Computed values

Crystal & Symmetry & Case & Method & Remark & Result \\
\hline
ordered La$_3$Al$_{0.5}$In$_{0.5}$C & Fm$\bar{3}$m & - & HSE06 & - & ΔE$_f$ -0.35 eV per atom \\
HfKF$_5$ & Immm & - & PBEsol & - & Debye temperature from elastic wave velocities 227.5 K \\
CdBeO$_2$ & Pmc2$_1$ & - & M06-SX & doubtful: the cell isn't fully relaxed & calculated E$_g$ (direct) 3.010 eV; relative energy vs. the Pmn21 polymorph -13.42 meV per atom \\
PtZr$_6$Si$_2$ & P$\bar{6}$2m & - & PET-MAD-S 1.6 (machine-learned potential) & - & ΔE$_f$ -0.74 eV per atom \\
AgZn & R$\bar{3}$m & using the AuAg cell parameters & LDA & - & in-plane ρ$_0$ × λ (⊥ c) 9.280 10⁻¹⁶ Ω m²; ρλ along the c-axis 8.859 10⁻¹⁶ Ω m² \\
Al$_2$CuAgO$_4$ & P$\bar{6}$m2 & (0001)-plane biaxial strain: +0.5% & r2SCAN & - & volume per atom 10.5 A^3/atom \\
Rb2PdS2 & Immm & - & r2SCAN+SOC & - & volume per atom 26.5 A^3/atom \\
alpha-cristobalite-like CO2 & P41212 & - & PBEsol0 & - & calculated E$_g$ (direct) 9.836 eV \\